trigonal BaBe₂(PO₄)₂ in P3̄m1, #164
functional: r²SCAN
barium electric field gradient (Vzz): 8.40 ×10²¹ V/m²
quadrupole asymmetry parameter for barium: 0.00
absolute value of eQV_zz/h at the barium nucleus: 47.9 MHz
highest nuclear quadrupole resonance frequency of barium: 24.0 MHz
beryllium electric field gradient (Vzz): -0.008 ×10²¹ V/m²
quadrupole asymmetry parameter for beryllium: 0.00

La2GaGe in Amm2
functional: r²SCAN
gallium electric field gradient (Vzz): -5.81 ×10²¹ V/m²
quadrupole asymmetry parameter for gallium: 0.89
absolute value of eQV_zz/h at the gallium nucleus: 24.0 MHz
highest nuclear quadrupole resonance frequency of gallium: 13.5 MHz
germanium electric field gradient (Vzz): -6.24 ×10²¹ V/m²
quadrupole asymmetry parameter for germanium: 0.67